OH-terminated α-cristobalite SiO2(101) with 4.9 single Si-OH groups per nm², band of the symmetric Si-C stretch of CH3 bonded to Si (mixed with the Si-O stretch of O bonded to C and Si; motion of the slab's own bonds; one mode per cell) at the reacting site after the step O-H* + SiMe3(OMe) → O-SiMe2(OMe)* + CH4, 1.6 nm² cell
functional: rev-vdW-DF2
remark: such values missed their lab check in r2SCAN+rVV10; the product may have lower forms; less sure, as it couples to atoms that were held
ω_harm: 575 cm⁻¹